1. cinnabar-type mercury selenide, Cu replacing Hg: r2SCAN+rVV10, against HSE06's band edges acceptor transition level relative to the valence band maximum 0.66 eV, energy separation between the deepest defect level and the nearest band edge 0.66 eV, photon energy ħω_max at the maximum of the defect emission band 0.56 eV, classical barrier for nonradiative carrier capture 0.39 eV
2. CdSnSbP (Cc), Pt replacing Cd: r2SCAN+rVV10, against HSE06's band edges acceptor transition level relative to the valence band maximum 0.11 eV, energy separation between the deepest defect level and the nearest band edge 0.11 eV
3. Ge (germanium), substitutional Al: a hydrogen-like model (on r2SCAN's band mass) (remark: a hydrogen-like estimate) acceptor transition level relative to the valence band maximum 0.01 eV, energy separation between the deepest defect level and the nearest band edge 0.01 eV
4. Cu2HgSnS4 (I-42m), interstitial P: a hydrogen-like model (on r2SCAN's band mass) (remark: a hydrogen-like estimate) acceptor transition level relative to the valence band maximum 0.04 eV, energy separation between the deepest defect level and the nearest band edge 0.04 eV
5. Pb₃TiO₅ (P2₁), K replacing Pb: r2SCAN, against HSE06's band edges acceptor transition level relative to the valence band maximum 0.64 eV, energy separation between the deepest defect level and the nearest band edge 0.64 eV
6. Ag₂CdSiTeS₃ (Cm), Al replacing Si: a hydrogen-like model (on r2SCAN's band mass) (remark: a hydrogen-like estimate) acceptor transition level relative to the valence band maximum 0.11 eV, energy separation between the deepest defect level and the nearest band edge 0.11 eV
7. Cu₃POSe₃ (Cm), Si replacing Se: r2SCAN, against HSE06's band edges acceptor transition level relative to the valence band maximum 0.75 eV, energy separation between the deepest defect level and the nearest band edge 0.52 eV
8. Ga₃AlP₄ (I4̄2m), interstitial O atom: r2SCAN, against HSE06's band edges acceptor transition level relative to the valence band maximum 2.09 eV, energy separation between the deepest defect level and the nearest band edge 0.20 eV
9. Ag2Ga2SeS3 (C2), Co on Ga's site: r2SCAN, against HSE06's band edges acceptor transition level relative to the valence band maximum 0.80 eV, energy separation between the deepest defect level and the nearest band edge 0.80 eV, photon energy ħω_max at the maximum of the defect emission band 1.08 eV, classical barrier for nonradiative carrier capture 2.01 eV
10. Zn2TiO4 (P4322), Mg on Ti's site: r2SCAN, against HSE06's band edges acceptor transition level relative to the valence band maximum 0.84 eV, energy separation between the deepest defect level and the nearest band edge 1.23 eV
11. Zn₃TeSe₂ (Cc), Cu replacing Zn: r2SCAN+rVV10, against HSE06's band edges acceptor transition level relative to the valence band maximum 0.84 eV, energy separation between the deepest defect level and the nearest band edge 0.84 eV, photon energy ħω_max at the maximum of the defect emission band 1.27 eV, classical barrier for nonradiative carrier capture 2.44 eV
12. ZnAlAsSe (R3m), Si replacing As: r2SCAN, against HSE06's band edges acceptor transition level relative to the valence band maximum 0.61 eV, energy separation between the deepest defect level and the nearest band edge 0.61 eV
13. CdZn2Se3 (Cc), Au on Cd's site: r2SCAN+rVV10, against HSE06's band edges acceptor transition level relative to the valence band maximum 0.91 eV, energy separation between the deepest defect level and the nearest band edge 0.91 eV
14. MgCdSn₂As₄ (I4̄), Ga replacing Sn: a hydrogen-like model (on r2SCAN+rVV10's band mass) (remark: a hydrogen-like estimate) acceptor transition level relative to the valence band maximum 0.02 eV, energy separation between the deepest defect level and the nearest band edge 0.02 eV
15. Be₂Ge₂As₃P (C2), Cd replacing Ge: a hydrogen-like model (on r2SCAN's band mass) (remark: a hydrogen-like estimate) acceptor transition level relative to the valence band maximum 0.04 eV, energy separation between the deepest defect level and the nearest band edge 0.14 eV
16. alpha-zinc pyrovanadate, Sn replacing vanadium: r2SCAN, against HSE06's band edges acceptor transition level relative to the valence band maximum 1.38 eV, energy separation between the deepest defect level and the nearest band edge 1.38 eV